Computed values

WC run on Ca2MgF6 [No. 139] finished: volume = 12.3 Å³ per atom
r²SCAN run on InRh2Si [P4/mmm] finished: volume = 14.6 Å³ per atom